crystal & symmetry & method & remark & result \\
\hline
KAsGeO & R3m & MACE-MPA-0 (machine-learned potential) & doubtful: it relaxed to a cell whose proportions differ from the given one's by over 8% & elastic constant C44 0.63 GPa; Poisson's ratio (Hill average) 0.372 \\
KC & I4_1/acd & LDA & - & shear modulus (Hill average) 9.57 GPa; Young's modulus (Hill average) 25.59 GPa; elastic constant C11 37.59 GPa; elastic constant C12 21.14 GPa; elastic constant C13 18.47 GPa \\
ordered Ga0.5Al1.5O3 & R32 & PBE+D3(BJ) & doubtful: it includes the strain energy of another functional's geometry & formation energy -2.74 eV per atom \\
BaPbZrNbO6 & Pmmm & r²SCAN & doubtful: it includes the strain energy of another functional's geometry & formation energy -2.90 eV per atom \\